First-principles data

Within r2SCAN, B2O2S (No. 193) is found to have an energy of formation of -1.80 eV per atom. Within r2SCAN, RhAl2Si (P63/mmc) is found to have an energy of formation of -0.45 eV per atom. Within r2SCAN, YGa2 (P6/mmm) is found to have a bulk modulus of 82 GPa. CaCu2SnSe4 (I-4) was studied in r2SCAN, where its energy of formation equals -0.72 eV per atom. Within HSE06, K5Ti4O6F9 (No. 164) is found to have a net moment of 0.00 μB per atom. Within r2SCAN, SrTe2O7 (No. 19) (element: O) is found to have an energy of a vacancy of O in a face of -0.21 eV. CaLaGaGeTe2 (No. 166) was studied in r2SCAN, where its volume equals 31.4 Å³ per atom. Within HSE06, Zn5Al18O32 (R3m) is found to have an energy of formation of -2.87 eV per atom. ScGaO3 (No. 62) was studied in r2SCAN+rVV10, where its volume equals 11.7 Å³ per atom. Ba6Ga10Al2O23(O2) (No. 1) was studied in HSE06, where its theoretical band gap equals 4.95 eV. Si3C5 (No. 121) was studied in r2SCAN, where its net moment equals 0.00 μB per atom. La2ThTe5 (No. 62) was studied in r2SCAN, where its net moment equals 0.00 μB per atom.